Task: estimate the DFT (PBEsol) result for tetragonal ZrGeO$_4$ [P$\bar{4}$m2].
Answer: electron effective mass m* 0.24 mₑ

Task: estimate the DFT (PBEsol) result for rhombohedral GaScMg$_3$O$_6$ [R3m].
Answer: electron effective mass m* 0.47 mₑ

Task: estimate the DFT (PBEsol) result for orthorhombic TiZrSr$_2$O$_6$ [Amm2].
Answer: electron effective mass m* 2.71 mₑ

Q: What does DFT (PBE) give for orthorhombic ZnCd$_3$Mg$_2$Te$_6$ [C222]?
A: The electron effective mass m* is 0.10 mₑ.

Q: What does DFT (LDA) give for trigonal Sc$_2$AlN$_3$ [P$\bar{3}$m1]?
A: The electron effective mass m* is 0.30 mₑ.

Task: estimate the DFT (PBE) result for In₂GaAlO₆ [Cm] (+6.75% [100]/[010] shear strain).
Answer: electron effective mass m* 0.22 mₑ

Q: What does DFT (PBEsol) give for tetragonal Mg$_2$STe [P4/mmm] (under 4 GPa)?
A: The electron effective mass m* is 0.26 mₑ.

Task: estimate the GLLB-SC result for trigonal Zn$_2$CaP$_2$ [P$\bar{3}$m1] (-0.75% (11$\bar{2}$0) biaxial strain).
Answer: electron effective mass m* 0.32 mₑ